Calculated properties

PBE0 run on Lu₂HfO₅ [Cmc2₁, No. 36] finished: volume = 15 Å³/atom
r2SCAN+rVV10 run on CsInGe2I6 [R3] finished: volume = 41 Å³/atom
r2SCAN+rVV10 run on NiGeS [Pbca, No. 61] finished: volume = 15 Å³/atom
DFT (r2SCAN) run on K₂Na₆PdGa [P4/nmm, No. 129] finished: volume = 39 Å³/atom